First-principles data

1. cyclo[C(CH$_{3}$)CH$_{2}$CH$_{2}$CH$_{2}$CH]* → cyclo[C(CH$_{3}$)CH$_{2}$CH$_{2}$CHCH]* + H* step on D0₂₃-ZrAl$_{3}$(110) (Al termination): harmonic transition-state theory on rev-vdW-DF2 (remark: this method missed its lab check on barriers) log₁₀ of the forward rate constant k$_{f}$ (s⁻¹) at 200 °C 3.5, log₁₀ of the forward rate constant k$_{f}$ (s⁻¹) at 300 °C 5.2, log₁₀ of the forward rate constant k$_{f}$ (s⁻¹) at 400 °C 6.3, log10 of the reverse rate coefficient in s⁻¹ per surface site at 300 °C, for unit coverages of the reacting species 4.2, log10 of the reaction probability per incident gas molecule at 300 °C -5.2
2. the reaction Ir(CH2CHCH2)(CO)3* → Ir(CH2CHCH)(CO)3* + H* on Ir(211) precovered with 2.2 CH2CHCH2 per nm², 1.82 nm² cell: harmonic transition-state theory on RPBE//rev-vdW-DF2 (remark: it may split as it lands; may be too fast, as any rise to the separated fragments isn't counted) log₁₀ of the forward rate constant k$_{f}$ (s⁻¹) at 200 °C 7.6, log₁₀ of the forward rate constant k$_{f}$ (s⁻¹) at 300 °C 8.5, log₁₀ of the forward rate constant k$_{f}$ (s⁻¹) at 400 °C 9.2
3. surface reaction SiF$_{2}$N(CH$_{3}$)$_{2}$_ads → N(CH$_{3}$)$_{2}$_ads + SiF$_{2}$_ads at the Si/Ti-terminated (0001) surface of Ti$_{5}$Si$_{3}$: harmonic transition-state theory on RPBE//rev-vdW-DF2 (remark: the program warned about an electronic state; the barrier may be too low, as DFT didn't follow the whole path) log₁₀ of the forward rate constant k$_{f}$ (s⁻¹) at 200 °C -0.1, log₁₀ of the forward rate constant k$_{f}$ (s⁻¹) at 300 °C 2.2, log₁₀ of the forward rate constant k$_{f}$ (s⁻¹) at 400 °C 3.9, log10 of the reverse rate coefficient in s⁻¹ per surface site at 300 °C, for unit coverages of the reacting species 5.4
4. N(CH$_{3}$)$_{2}$ elimination step Al(N(CH$_{3}$)$_{2}$)(EtCp)* ⟶ Al(EtCp)* + N(CH$_{3}$)$_{2}$* on an IrAl(110) slab with mixed Al/Ir termination: harmonic transition-state theory on optB88-vdW//rev-vdW-DF2 (remark: the same calculation in rev-vdW-DF2 missed its lab check on barriers; an adsorbate's ring lies on the surface, and has nearly left its metal; the barrier may be far too high, as the path may not begin at the reactant's lowest pose) log₁₀ of the forward rate constant k$_{f}$ (s⁻¹) at 200 °C 4.2, log₁₀ of the forward rate constant k$_{f}$ (s⁻¹) at 300 °C 5.8, log₁₀ of the forward rate constant k$_{f}$ (s⁻¹) at 400 °C 6.9
5. the reaction CH2C(C)O* → CH2CC* + O* on Al/Cu-terminated η2-CuAl(001) (axes b < c < a): harmonic transition-state theory on RPBE//rev-vdW-DF2 (remark: the surface itself rearranges) log₁₀ of the forward rate constant k$_{f}$ (s⁻¹) at 200 °C -1.2, log₁₀ of the forward rate constant k$_{f}$ (s⁻¹) at 300 °C 1.4, log₁₀ of the forward rate constant k$_{f}$ (s⁻¹) at 400 °C 3.2, log10 of the reverse rate coefficient in s⁻¹ per surface site at 300 °C, for unit coverages of the reacting species 0.4
6. reaction Si2H6* → SiH3SiH2* + H* on Si-terminated C54-TiSi2(111) precovered with 3.9 (Cp) per nm², lateral cell area: 1.82 nm²: harmonic transition-state theory on rev-vdW-DF2 (remark: this method missed its lab check on clean surfaces' barriers; the layer has a lower arrangement that the search missed; the saddle has no imaginary mode on a rigid slab; getting through the layer probably has a higher barrier) log₁₀ of the forward rate constant k$_{f}$ (s⁻¹) at 200 °C 3.6, log₁₀ of the forward rate constant k$_{f}$ (s⁻¹) at 300 °C 4.8, log₁₀ of the forward rate constant k$_{f}$ (s⁻¹) at 400 °C 5.6, decadic logarithm of the reactive sticking coefficient at 300 °C in the absence of blocking by the layer -8.0
7. reaction Hf(CH3)2Cp2* → Hf(CH3)2(Cp)* + (Cp)* on Si-terminated HfSi(210) (axes b < c < a): harmonic transition-state theory on optB88-vdW//rev-vdW-DF2 (remark: the same calculation in rev-vdW-DF2 missed its lab check on barriers; DFT didn't follow the whole path) log₁₀ of the forward rate constant k$_{f}$ (s⁻¹) at 200 °C -0.3, log₁₀ of the forward rate constant k$_{f}$ (s⁻¹) at 300 °C 1.9, log₁₀ of the forward rate constant k$_{f}$ (s⁻¹) at 400 °C 3.4, log10 of the reverse rate coefficient in s⁻¹ per surface site at 300 °C, for unit coverages of the reacting species -7.3, log10 of the reaction probability per incident gas molecule at 300 °C -4.7
8. CHC_ads → C2_ads + H_ads on aluminum-terminated Ni$_{2}$Al$_{3}$(10$\bar{1}$1): harmonic transition-state theory on RPBE//rev-vdW-DF2 log₁₀ of the forward rate constant k$_{f}$ (s⁻¹) at 200 °C 2.2, log₁₀ of the forward rate constant k$_{f}$ (s⁻¹) at 300 °C 4.2, log₁₀ of the forward rate constant k$_{f}$ (s⁻¹) at 400 °C 5.5, log10 of the reverse rate coefficient in s⁻¹ per surface site at 300 °C, for unit coverages of the reacting species 6.7
9. reaction Mo(CH2CHCH2)Cp(CO)2* → Mo(CH2CHCH2)(CO)2* + (Cp)* on Mo(110) precovered with 9.1 NH per nm², lateral cell area: 1.75 nm²: harmonic transition-state theory on optB88-vdW//rev-vdW-DF2 (remark: the same calculation in rev-vdW-DF2 missed its lab check on clean surfaces' barriers; the layer has a lower arrangement that the search missed; the layer rearranges into a higher form than its reference, and a lower one may exist; a lower path may have been missed; may be too fast, as any rise to the separated fragments isn't counted; DFT didn't follow the whole path) log₁₀ of the forward rate constant k$_{f}$ (s⁻¹) at 200 °C -14.7, log₁₀ of the forward rate constant k$_{f}$ (s⁻¹) at 300 °C -9.7, log₁₀ of the forward rate constant k$_{f}$ (s⁻¹) at 400 °C -6.1, decadic logarithm of the reactive sticking coefficient at 300 °C in the absence of blocking by the layer -6.8
10. surface step Al(CH$_{3}$CH(CH$_{2}$)CH$_{3}$)3* + CuI* → Al(CH$_{3}$CH(CH$_{2}$)CH$_{3}$)3I* + Cu* at θ-CuAl$_{2}$ (101), Al/Cu termination: harmonic transition-state theory on rev-vdW-DF2 (remark: this method missed its lab check on barriers; only an estimate, as no saddle converged) log10 of the forward rate constant in s⁻¹ at 200 °C, per site at unit coverages 7.9, log10 of the forward rate constant in s⁻¹ at 300 °C, per site at unit coverages 8.6, log10 of the forward rate constant in s⁻¹ at 400 °C, per site at unit coverages 9.2, log10 of the reverse rate coefficient in s⁻¹ per surface site at 300 °C, for unit coverages of the reacting species 11.0
11. reaction Rh(hfac)(CO)2* + H* → Rh(CO)2* + Hhfac* on Rh(100), Hhfac: hexafluoroacetylacetone (enol), hfac: hexafluoroacetylacetonate: harmonic transition-state theory on r2SCAN+rVV10//rev-vdW-DF2 (remark: the same calculation in rev-vdW-DF2 missed its lab check on barriers) log10 of the forward rate constant in s⁻¹ at 200 °C, per site at unit coverages -3.3, log10 of the forward rate constant in s⁻¹ at 300 °C, per site at unit coverages -0.3, log10 of the forward rate constant in s⁻¹ at 400 °C, per site at unit coverages 1.8, log10 of the reverse rate coefficient in s⁻¹ per surface site at 300 °C, for unit coverages of the reacting species 2.6
12. reaction NiCp(NO)* → Ni(cyclo[CCHCHCHCH])(NO)* + H* on Ni-terminated δ-Ni2Si(100) (axes b < a < c) precovered with 22.9 Ni per nm², lateral cell area: 1.05 nm²: harmonic transition-state theory on r2SCAN+rVV10//rev-vdW-DF2 (remark: the same calculation in rev-vdW-DF2 missed its lab check on clean surfaces' barriers; may include the slab's own magnetism; the program warned about an electronic state; may be too fast, as any rise to the separated fragments isn't counted) log₁₀ of the forward rate constant k$_{f}$ (s⁻¹) at 200 °C 5.0, log₁₀ of the forward rate constant k$_{f}$ (s⁻¹) at 300 °C 6.5, log₁₀ of the forward rate constant k$_{f}$ (s⁻¹) at 400 °C 7.5, log10 of the reaction probability per incident gas molecule at 300 °C 0.0
13. the reaction Ni(dmap)* → Ni* + dmap* on Al-terminated NiAl(100), dmap: 1-dimethylamino-2-propoxide: harmonic transition-state theory on optB88-vdW//rev-vdW-DF2 (remark: the same calculation in rev-vdW-DF2 missed its lab check on barriers) log₁₀ of the forward rate constant k$_{f}$ (s⁻¹) at 200 °C 6.9, log₁₀ of the forward rate constant k$_{f}$ (s⁻¹) at 300 °C 8.1, log₁₀ of the forward rate constant k$_{f}$ (s⁻¹) at 400 °C 8.8, log10 of the reverse rate coefficient in s⁻¹ per surface site at 300 °C, for unit coverages of the reacting species 9.3
14. the reaction Al(CH3)2Cl* → Al(CH3)2* + Cl* on Al-terminated Al3Ta(110) precovered with 8.6 CH3O per nm², 1.4 nm² cell: harmonic transition-state theory on RPBE//rev-vdW-DF2 (remark: an adsorbed state may be short-lived; the layer has a lower arrangement that the search missed; the saddle has no imaginary mode on a rigid slab; the surface itself rearranges; the layer rearranges into a higher form than its reference, and a lower one may exist; may be too fast, as any rise to the separated fragments isn't counted; the reactant is unbound in this method, so this means little) log₁₀ of the forward rate constant k$_{f}$ (s⁻¹) at 200 °C -31.5, log₁₀ of the forward rate constant k$_{f}$ (s⁻¹) at 300 °C -24.4, log₁₀ of the forward rate constant k$_{f}$ (s⁻¹) at 400 °C -19.4
15. the reaction Co(acac)3* → Co(CH3C(O)CHC(CH2)O)(acac)2* + H* on Si-terminated CoSi2(111) precovered with 6.1 Co per nm², 1.49 nm² cell, acac: acetylacetonate: harmonic transition-state theory on rev-vdW-DF2 (remark: this method missed its lab check on clean surfaces' barriers; the barrier may be too high, as the path starts above the reactants' lowest state; may be too fast, as any rise to the separated fragments isn't counted) log₁₀ of the forward rate constant k$_{f}$ (s⁻¹) at 200 °C 7.4, log₁₀ of the forward rate constant k$_{f}$ (s⁻¹) at 300 °C 8.4, log₁₀ of the forward rate constant k$_{f}$ (s⁻¹) at 400 °C 9.0, log10 of the reaction probability per incident gas molecule at 300 °C 0.0
16. CH$_{2}$C(C)CC(a) → CHC(C)CC(a) + H(a) on RuAl(110)-Al/Ru: harmonic transition-state theory on rev-vdW-DF2 (remark: this method missed its lab check on barriers) log₁₀ of the forward rate constant k$_{f}$ (s⁻¹) at 200 °C 3.4, log₁₀ of the forward rate constant k$_{f}$ (s⁻¹) at 300 °C 5.1, log₁₀ of the forward rate constant k$_{f}$ (s⁻¹) at 400 °C 6.2, log10 of the reverse rate coefficient in s⁻¹ per surface site at 300 °C, for unit coverages of the reacting species 9.3
17. dissociation of adsorbed SiCl$_{4}$ into SiCl$_{3}$* and Cl* on the Ru/Si-terminated (110) surface of CsCl-type RuSi at an extra Si precoverage of 14.4 nm⁻², lateral cell area: 0.97 nm²: harmonic transition-state theory on optB88-vdW//rev-vdW-DF2 (remark: the same calculation in rev-vdW-DF2 missed its lab check on clean surfaces' barriers; DFT didn't follow the whole path) log₁₀ of the forward rate constant k$_{f}$ (s⁻¹) at 200 °C 3.8, log₁₀ of the forward rate constant k$_{f}$ (s⁻¹) at 300 °C 5.3, log₁₀ of the forward rate constant k$_{f}$ (s⁻¹) at 400 °C 6.3, log10 of the reaction probability per incident gas molecule at 300 °C -6.1
18. reaction W(CH3C(CH2)(CH3)N)((CH3)3CN)(N(CH3)2)2* → W((CH3)3CN)(N(CH3)2)2* + CH3C(CH2)(CH3)N* on W(110): harmonic transition-state theory on RPBE//rev-vdW-DF2 (remark: the barrier may be far too high, as the top wasn't joined to the reactant; no saddle, as the path falls straight to the products) log₁₀ of the forward rate constant k$_{f}$ (s⁻¹) at 200 °C 4.7, log₁₀ of the forward rate constant k$_{f}$ (s⁻¹) at 300 °C 6.2, log₁₀ of the forward rate constant k$_{f}$ (s⁻¹) at 400 °C 7.2, log10 of the reverse rate coefficient in s⁻¹ per surface site at 300 °C, for unit coverages of the reacting species -9.0
19. the reaction Si3H8* → SiH3SiHSiH3* + H* on Si-terminated tetragonal MoSi2(112) precovered with 3.6 (Cp) per nm², 1.65 nm² cell: harmonic transition-state theory on optB88-vdW//rev-vdW-DF2 (remark: the same calculation in rev-vdW-DF2 missed its lab check on clean surfaces' barriers; the barrier may be too high, as the path starts above the reactants' lowest state; the layer rearranges into a higher form than its reference, and a lower one may exist; the search may have missed a lower arrangement of the layer) log₁₀ of the forward rate constant k$_{f}$ (s⁻¹) at 200 °C -2.7, log₁₀ of the forward rate constant k$_{f}$ (s⁻¹) at 300 °C -0.3, log₁₀ of the forward rate constant k$_{f}$ (s⁻¹) at 400 °C 1.5, decadic logarithm of the reactive sticking coefficient at 300 °C in the absence of blocking by the layer -12.6
20. Rh(CH$_{2}$CHCH$_{2}$)(CO)$_{2}$* scission to Rh(CH$_{2}$CCH$_{2}$)(CO)$_{2}$* + H* on Si-terminated RhSi (011) (MnP structure type, axis convention b < a < c) precovered by 7.6 I nm⁻², lateral cell area: 1.58 nm²: harmonic transition-state theory on rev-vdW-DF2 (remark: this method missed its lab check on clean surfaces' barriers; an adsorbed state may be short-lived; may be too fast, as any rise to the separated fragments isn't counted) log₁₀ of the forward rate constant k$_{f}$ (s⁻¹) at 200 °C -17.0, log₁₀ of the forward rate constant k$_{f}$ (s⁻¹) at 300 °C -11.7, log₁₀ of the forward rate constant k$_{f}$ (s⁻¹) at 400 °C -8.1
21. reaction Ru(cyclo[C(CH(CH2)(CH3))CHCHC(CH3)CHCH])(chd)* → Ru(chd)* + cyclo[C(CH(CH2)(CH3))CHCHC(CH3)CHCH]* on Ru(10-15), chd: 1,3-cyclohexadiene: harmonic transition-state theory on optB88-vdW//rev-vdW-DF2 (remark: the same calculation in rev-vdW-DF2 missed its lab check on barriers; an adsorbate's ring lies on the surface, and has nearly left its metal; the barrier may be too low, as DFT didn't follow the whole path) log₁₀ of the forward rate constant k$_{f}$ (s⁻¹) at 200 °C 12.2, log₁₀ of the forward rate constant k$_{f}$ (s⁻¹) at 300 °C 12.3, log₁₀ of the forward rate constant k$_{f}$ (s⁻¹) at 400 °C 12.4
22. the reaction Al(CH3)2Cl* → Al(CH3)2* + Cl* on Al/Rh-terminated RhAl(110) precovered with 3.0 PF3 per nm², 1.01 nm² cell: harmonic transition-state theory on RPBE//rev-vdW-DF2 (remark: the saddle has no imaginary mode on a rigid slab; may be too fast, as any rise to the separated fragments isn't counted; the reactant is unbound in this method, so this means little) log₁₀ of the forward rate constant k$_{f}$ (s⁻¹) at 200 °C 11.5, log₁₀ of the forward rate constant k$_{f}$ (s⁻¹) at 300 °C 11.7, log₁₀ of the forward rate constant k$_{f}$ (s⁻¹) at 400 °C 11.9
23. SiCH₃(ads) + H(ads) → CH₄(ads) + Si(ads) on Si-terminated Mo₅Si₃(110): harmonic transition-state theory on optB88-vdW//rev-vdW-DF2 (remark: the same calculation in rev-vdW-DF2 missed its lab check on barriers; a lower path, on which other bonds change too, may exist) log10 of the forward rate constant in s⁻¹ at 200 °C, per site at unit coverages -14.9, log10 of the forward rate constant in s⁻¹ at 300 °C, per site at unit coverages -9.9, log10 of the forward rate constant in s⁻¹ at 400 °C, per site at unit coverages -6.5, log10 of the reverse rate coefficient in s⁻¹ per surface site at 300 °C, for unit coverages of the reacting species -4.6
24. MoOCl$_{4}$(a) → MoCl$_{4}$(a) + O(a) on Si-terminated Mo$_{3}$Si(110) predosed to a coverage of 7.4 Cl atoms/nm², lateral cell area: 1.35 nm²: harmonic transition-state theory on optB88-vdW//rev-vdW-DF2 (remark: the same calculation in rev-vdW-DF2 missed its lab check on clean surfaces' barriers; the layer rearranges into a higher form than its reference, and a lower one may exist; may be too fast, as any rise to the separated fragments isn't counted) log₁₀ of the forward rate constant k$_{f}$ (s⁻¹) at 200 °C -4.7, log₁₀ of the forward rate constant k$_{f}$ (s⁻¹) at 300 °C -2.0, log₁₀ of the forward rate constant k$_{f}$ (s⁻¹) at 400 °C -0.1